We ran r²SCAN+rVV10 on a shorted capacitor of tetragonal (P4mm) BaTiO3 (001) on SrO-ended SrRuO3(001) and under SrO-ended SrMoO3(001) (17 cation planes thick, ending in TiO2, cubic perovskite SrRuO3 and cubic perovskite SrMoO3 strained to fit the film, abrupt single-domain model, polarized away from the top interface, reached by spontaneous reversal from the opposite polarity, at the interface that the polarization points away from) (remark: not checked against measurements) and found that its areal density of contacts between titanium in the film and oxygen in the electrode is 6.4 per nm², its length of the shortest contact between titanium in the film and oxygen in the electrode is 2.04 Å, its average Ti(film)–O(electrode) contact distance is 2.04 Å, its areal density of contacts between oxygen in the film and strontium in the electrode is 25.4 per nm², its length of the shortest contact between oxygen in the film and strontium in the electrode is 2.64 Å and its average O(film)–Sr(electrode) contact distance is 2.64 Å.